DFT results

We ran HSE06 on r²SCAN geometries on a Zn atom (bonded to 3 O and 1 H; to 4 O without the defect; 1.77 Å from the defect) at an O vacancy holding one H (charge +1; as H on metal; the missing O was bonded to 2 Ga and 1 Zn; nearest metals Ga at 1.9 Å, Zn at 1.9 Å, Ga at 2.4 Å, Ga at 3.7 Å and Zn at 3.9 Å) in amorphous indium gallium zinc oxide with an atomic ratio of In:Ga:Zn = 1:3:2 (remark: such values missed their lab check; a learned potential made the glass) and found that its zinc-67 quadrupolar coupling C_Q is 13.0 MHz. When a Zn atom (bonded to 4 O; 3.66 Å from the defect) at interstitial H (charge -1; as H on metal; nearest metals Ga at 1.8 Å, Zn at 1.8 Å, Zn at 2.0 Å, Ga at 2.7 Å and In at 3.5 Å) in melt-quenched amorphous InGaZnO4 (quench rate 270 K/ps) is calculated with HSE06 on r²SCAN geometries (remark: such values missed their lab check; a learned potential made the glass; usually not the lowest form at this charge), the zinc-67 quadrupolar coupling C_Q is 19.0 MHz.